compound & space group & case & method & remark & result \\
\hline
FeReMn$_{2}$B$_{4}$ & Pm, No. 6 & - & PBEsol & - & electronic density of states near the Fermi level (within about 0.4 eV) 0.604 states/eV per atom; spin polarisation near the Fermi level -12.31 %; arithmetic mean of the Voigt and Reuss shear moduli 164.7 GPa; Hill Young's modulus E$_{H}$ 417.7 GPa; largest normal-mode wavenumber at the simulation cell's Brillouin-zone center 767.4 cm⁻¹; maximum local spin moment 1.863 μB \\
ω-niobium & - & - & SCAN & - & electronic density of states near the Fermi level (within about 0.4 eV) 0.957 states/eV per atom \\
SnZnTi$_{2}$ & C2/m, No. 12 & - & HSE06 & - & electronic density of states near the Fermi level (within about 0.4 eV) 0.493 states/eV per atom \\
Sc$_{3}$Y$_{5}$O$_{4}$ & C2, No. 5 & - & PBEsol & - & electronic density of states near the Fermi level (within about 0.4 eV) 0.722 states/eV per atom; arithmetic mean of the Voigt and Reuss shear moduli 55.80 GPa; Hill Young's modulus E$_{H}$ 140.6 GPa; largest normal-mode wavenumber at the simulation cell's Brillouin-zone center 454.7 cm⁻¹; energy of mixing ΔE$_{mix}$ (reference states: Sc$_{2}$O and Y$_{2}$O, both in space group I41/amd) 44.96 meV atom⁻¹; Poisson's ratio (Hill) 0.260 \\
Cu$_{7}$FeCo$_{2}$ & Pm, No. 6 & - & PBEsol & - & electronic density of states near the Fermi level (within about 0.4 eV) 0.632 states/eV per atom; spin polarisation near the Fermi level -43.63 %; largest normal-mode wavenumber at the simulation cell's Brillouin-zone center 292.2 cm⁻¹; maximum local spin moment 2.491 μB; energy of mixing ΔE$_{mix}$ (reference states: CoCu$_{4}$ and CoFe$_{4}$, both in space group R$\bar{3}$m) 11.6 meV atom⁻¹ \\
In$_{3}$Hf$_{2}$Mg & P4/mmm, No. 123 & - & OFR2 & - & electronic density of states near the Fermi level (within about 0.4 eV) 0.496 states/eV per atom \\
Ni$_{4}$Sr$_{3}$BaSi$_{4}$ & I4mm, No. 107 & +2.25% equibiaxial strain in (100) & r2SCAN & - & electronic density of states near the Fermi level (within about 0.4 eV) 0.663 states/eV per atom; mean in-plane stress σ$_{∥}$ (positive = tensile) 1.306 GPa \\
BiEu$_{2}$Na$_{3}$S$_{6}$ & C2/m, No. 12 & - & r²SCAN+SOC & - & electronic density of states near the Fermi level (within about 0.4 eV) 0.529 states/eV per atom; maximum local spin moment 6.096 μB; largest orbital moment magnitude on any atom 0.416 μB \\
Rh6CuNiAl4 & I4/mmm & -2.25% biaxial strain in the (100) plane, other dimensions held & r2SCAN & - & electronic density of states near the Fermi level (within about 0.4 eV) 0.481 states/eV per atom; spin polarisation near the Fermi level -24.92 %; maximum local spin moment 1.126 μB; E$_{strain}$ 22.42 meV atom⁻¹; mean in-plane stress σ$_{∥}$ (positive = tensile) -13.10 GPa \\
Pb$_{3}$TeSe$_{8}$ & R$\bar{3}$m, No. 166 & - & HSE06 & - & electronic density of states near the Fermi level (within about 0.4 eV) 0.390 states/eV per atom \\
Zr3AgZn2 & P4/mmm & - & r2SCAN & doubtful: it relaxed to a cell whose proportions differ from the given one's by over 8% & electronic density of states near the Fermi level (within about 0.4 eV) 0.695 states/eV per atom \\
BiSc$_{4}$As$_{2}$Te & Cmmm, No. 65 & - & HSE06 & - & electronic density of states near the Fermi level (within about 0.4 eV) 0.258 states/eV per atom; arithmetic mean of the Voigt and Reuss shear moduli 50.09 GPa; Hill Young's modulus E$_{H}$ 124.1 GPa; largest normal-mode wavenumber at the simulation cell's Brillouin-zone center 280.1 cm⁻¹; energy of mixing ΔE$_{mix}$ (reference states: Sc$_{4}$Bi$_{3}$Te and Sc$_{4}$As$_{3}$Te, both in space group Cmmm) 89.71 meV atom⁻¹; Poisson's ratio (Hill) 0.238 \\
C$_{3}$Si$_{11}$ & R3m, No. 160 & - & PBEsol & - & electronic density of states near the Fermi level (within about 0.4 eV) 0.191 states/eV per atom \\
AlAu$_{2}$MgCa & F222, No. 22 & - & WC & - & electronic density of states near the Fermi level (within about 0.4 eV) 0.455 states/eV per atom \\
Al$_{9}$NiTi$_{2}$ & P$\bar{1}$, No. 2 & - & HSE06 & - & electronic density of states near the Fermi level (within about 0.4 eV) 0.339 states/eV per atom; largest normal-mode wavenumber at the simulation cell's Brillouin-zone center 414.6 cm⁻¹ \\
LaMo2C2 & I4/mmm & - & HSEsol & - & electronic density of states near the Fermi level (within about 0.4 eV) 0.384 states/eV per atom \\
RuNiNb$_{4}$ & P2/m, No. 10 & - & r²SCAN+rVV10 & - & electronic density of states near the Fermi level (within about 0.4 eV) 1.016 states/eV per atom \\
PbHg$_{2}$Sn$_{3}$S$_{6}$ & P$\bar{3}$1m, No. 162 & - & HISS+SOC & doubtful: it relaxed to a cell whose proportions differ from the given one's by over 8% & electronic density of states near the Fermi level (within about 0.4 eV) 0.210 states/eV per atom; energy of mixing ΔE$_{mix}$ (reference states: SnHgS$_{2}$ and SnPbS$_{2}$, both in space group P$\bar{3}$m1) 40.32 meV atom⁻¹ \\
Pd$_{4}$S (tetrapalladium sulfide) & P$\bar{4}$2$_{1}$c, No. 114 & - & PBEsol & - & electronic density of states near the Fermi level (within about 0.4 eV) 0.593 states/eV per atom \\
SnTe$_{2}$ (tin ditelluride) & P$\bar{3}$m1, No. 164 & - & LDA & - & electronic density of states near the Fermi level (within about 0.4 eV) 0.518 states/eV per atom \\
AlGa$_{3}$Sb$_{3}$N & Pmm2, No. 25 & - & r²SCAN+SOC & - & electronic density of states near the Fermi level (within about 0.4 eV) 0.109 states/eV per atom \\
VSe2 & Pbca & - & HSE06 & doubtful: it relaxed to a cell whose proportions differ from the given one's by over 8% & electronic density of states near the Fermi level (within about 0.4 eV) 0.293 states/eV per atom; spin polarisation near the Fermi level 68.61 %; maximum local spin moment 1.953 μB \\
HfNbCrN$_{3}$ & Imm2, No. 44 & - & BEEF-vdW & - & electronic density of states near the Fermi level (within about 0.4 eV) 0.487 states/eV per atom; spin polarisation near the Fermi level 16.72 %; maximum local spin moment 2.506 μB \\
Nb$_{4}$Si$_{3}$GeSe$_{4}$ & I$\bar{4}$2m, No. 121 & - & r2SCAN & - & electronic density of states near the Fermi level (within about 0.4 eV) 0.410 states/eV per atom \\